## melt-quenched amorphous InGaZnO4 (quench rate 270 K/ps), O atom (bonded to 2 In, 1 Ga and 1 Zn; to 1 In, 1 Ga and 1 Zn without the defect; 3.91 Å from the defect) at interstitial H (charge -1; as a hydroxyl; nearest metals Ga at 2.3 Å, Ga at 2.3 Å, Zn at 2.4 Å, Zn at 2.5 Å and In at 3.2 Å)
HSE06 on r2SCAN geometries results
remark: such values missed their lab check; a learned potential made the glass; metals trap two of the electrons, and in HSE06 such forms are almost never as stable as charge +1; includes a lasting rearrangement of the glass
NQCC C_Q for ¹⁷O: 2.91 MHz